Computed values

r2SCAN molecular dynamics run on bare Pt(111) slab, one impact of a neutral 6.8 eV Xe atom, 45° off-normal incidence, aimed along a line 0.70 Å from one top-layer Pt atom and 1.57 Å from another, substrate temperature 0 K, depths relative to the highest substrate atom, negative above it (remark: one trajectory, not a mean) finished: kinetic energy of the slab (at 359.6 fs) = 1.79 eV